compound & symmetry & system & theory & remark & result \\
\hline
SiO$_{2}$(101) in the α-cristobalite structure, with 2.4 trimethylsilyl ether (OSiMe3) groups and 2.4 OH per nm² & - & reaction O-H* + AlMe3 → O-AlMe2* + CH4 (first ligand exchange), periodic cell with a 1.63 nm² cross section & transition-state theory on HSE06-D3(BJ)//r2SCAN+rVV10 & r2SCAN+rVV10 missed its lab check on barriers & lg(k/s⁻¹) for passage over the barrier from the adsorbed state at 300 °C 7.7; lg(k/s⁻¹) for passage over the barrier from the adsorbed state at 400 °C 8.2 \\
indium gallium zinc oxide (ZnInGaO$_{4}$) & R3m & oxygen vacancies, ordered crystal model, O site in a 1 Ga/3 In coordination shell, defect charge q = +2, N$_{def}$ = 1×10^20 cm^-3, phonon-electron scattering omitted & r2SCAN + T-matrix and Boltzmann transport & this method missed its lab check on dopants that give free carriers; the defect's scattering is probably a little low; the real, disordered material conducts heat much less well; a lower structure may have been missed; this charge state may not be the stable one & mean phonon-defect scattering rate τ⁻¹ at a frequency of 0.5 THz 0.028 ns⁻¹; mean phonon-defect scattering rate τ⁻¹ at a frequency of 1 THz 0.48 ns⁻¹ \\
surface obtained by adding 4.4 Cl atoms per nm² to bare Al(110) & - & recoil ejection of Cl from the surface, outward normal impulse on an outermost chlorine atom bound to 1 surface aluminum atom, recoil energy 4.973 eV, one trajectory in a 0.90 nm² simulation cell at 0 K & r2SCAN molecular dynamics & - & m(Cl) within the atomic spheres at t = 10.17 fs 0.00 μB; m(Cl) within the atomic spheres at t = 22.26 fs 0.00 μB; m(Cl) within the atomic spheres at t = 36.47 fs 0.00 μB; m(Cl) within the atomic spheres at t = 50.37 fs 0.00 μB; m(Cl) within the atomic spheres at t = 70.02 fs 0.00 μB; m(Cl) within the atomic spheres at t = 92.87 fs 0.30 μB \\
InP(110) slab, initially bare, with Br surface coverage of 16.3 atoms per square nanometre & - & lateral cell area of 1.47 nm² & r2SCAN+rVV10 & a lower structure may exist; a rebuilt layer, which a real surface needn't reach; this method missed its lab check on level shifts & vacuum level shift relative to the unmodified surface, referenced to the electrostatic potential deep in the slab 1.44 eV \\
atomic O on NbSi$_{2}$(10$\bar{1}$2), Si termination, precovered by 13.7 Si per nm² & - & simulation cell of 1.53 nm² in the surface plane & optB88-vdW//rev-vdW-DF2 & the same calculation in rev-vdW-DF2 missed its lab check on clean surfaces; the surface itself rearranges; the layer has a lower arrangement that the search missed & weakening of adsorption relative to the clean surface (positive if weaker) 0.20 eV \\
amorphous In-Ga oxide (In:Ga = 2:1) & - & O atom (bonded to 3 In and 1 Ga at 1.85 to 2.28 Å), defect-free, quenched sample 6 & LAK on r2SCAN geometries & such values missed their lab check; a learned potential made the glass & C_Q (e²qQ/h) of ¹⁷O -3.00 MHz \\
reaction Co(Me-amd)2* + H* → Co(Me-amd)* + HMe-amd* on Co/Si-terminated CoSi(100) precovered with 10.2 H per nm² & - & 1.56 nm² cell, HMe-amd: N,N'-dimethylacetamidine, Me-amd: N,N'-dimethylacetamidinate & rev-vdW-DF2 & DFT didn't follow the whole path & Co-N separation at the saddle point for the dissociating bond 2.90 Å; nitrogen-hydrogen distance in the activated complex (bond being formed) 1.34 Å; rigid-slab imaginary frequency at the first-order saddle point, given as a positive number 1074 cm^-1; net Bader charge of the adsorbate at the transition state -0.60 e; ZPE(TS) − ZPE(reactant state) -0.07 eV \\
adsorbed N$_{2}$O on Rh(111) (cyclopentadienyl precoverage 1.9 nm⁻²) & - & simulation cell of 1.57 nm² in the surface plane & r2SCAN+rVV10//rev-vdW-DF2 & the same calculation in rev-vdW-DF2 missed its lab check on clean surfaces; the slab's lower magnetic state isn't used; the clean surface's cell may differ in width & weakening of adsorption relative to the clean surface (positive if weaker) -0.15 eV \\
H interstitial in the interfacial region of amorphous SiO$_{2}$ on the (010) surface of β-Ga$_{2}$O$_{3}$ & - & 0.0 Å into the β-Ga2O3 from interface 2, bonded to 1 O at charge +1, bonded to 1 Ga at charge -1 & HSE & one site in one model; the H stays a proton, with its electrons on the stack's own atoms; this method missed its lab check & isotropic part of the 69Ga hyperfine tensor at the atom with the largest spin, charge state 0 5315.5 MHz \\
wurtzite Al0.75Sc0.25N with compensating vacancies on 2.08% of the cation sites and compensating vacancies on 2.08% of the N sites & - & stress-free, one quasi-random Al35Sc12N47 cell, uniform polarization reversal through the layered hexagonal structure & HSE06 on r2SCAN+rVV10 geometries & - & calculated energy band gap (at the transition state) 2.33 eV \\
monoclinic HfO2 & P21/c & Ti on Hf's site next to interstitial N, charge +1, atom: Ti with 1 N at 2.01 Å and 7 O at 2.04 to 2.17 Å, part of the defect & r2SCAN ΔSCF & such values missed their lab check, which had only other elements & Ti 2p BE shift referenced to the titanium-on-hafnium defect with charge 0 -0.40 eV; Ti 2p BE shift due to initial-state effects, relative to the Ti-on-Hf defect at q = 0 -0.24 eV; core-hole screening contribution to the Ti 2p binding-energy shift with respect to substitutional Ti_Hf with charge 0 -0.16 eV \\
the gas-phase protolysis IrH(PF3)4 + HCl → IrCl(PF3)4 + H2 & - & - & ωB97M-V//ωB97X-D3(BJ) & - & κ$_{Eck}$ at 100 °C for the highest-lying TS 1.3; κ$_{Eck}$ at 200 °C for the highest-lying TS 1.2; κ$_{Eck}$ at 300 °C for the highest-lying TS 1.1; κ$_{Eck}$ at 400 °C for the highest-lying TS 1.1 \\
zinc(II) selenide (ZnSe) & - & phosphorus on the selenium site, spin magnetic moments of 0 and 1 μB in charge states +1 and 0, respectively & HSE & one vibration describes it poorly; such values missed their lab check & effective phonon energy at charge +1, +1/0 configuration coordinate 23 meV; HR factor, q = 0, starting at the q = +1 geometry 130; effective phonon energy at charge 0, +1/0 configuration coordinate 20 meV \\
product complex for the gas-phase protonolysis reaction TiH$_{2}$I$_{2}$ + H$_{2}$ → TiH$_{3}$I + HI & - & singlet state & PBE0-D3(BJ)//ωB97X-D3(BJ) & not checked against measurements & ΔH(298 K) relative to separated reactants 143.9 kJ mol⁻¹ \\
vanadium mononitride (VN) & P$\bar{6}$m2 & Cl at a vacancy trap on the V sublattice, Cl with 6 N and 3 V neighbors, incl. vacancy formation, μ_Cl from HCl with H$_{2}$ released, μ_V from pure V & r²SCAN & not checked against measurements & solution energy E$_{sol}$ excluding zero-point energy 10.62 eV; dissolution energy including zero-point vibrational energy 10.62 eV \\
hydrogen-covered AlN(0001) & - & reaction H2O(g) + H* → OH* + H2(g) (exchange with a surface group; the molecule's H atom bonds to the surface group's H atom, and the rest of the molecule stays on the surface) at a surface Al atom, three-quarters of the surface atoms H-terminated, A = 1.00 nm² per cell & rev-vdW-DF2//r2SCAN+rVV10 & not checked against measurements & pre-reaction adsorption energy, negative when bound -1.97 eV; reaction energy from separated reactants to separated products -1.65 eV; ΔE$_{rxn}$ from the separated reactants to the adsorbed products, prior to desorption -1.65 eV; E$_{des}$ (product) 0.00 eV \\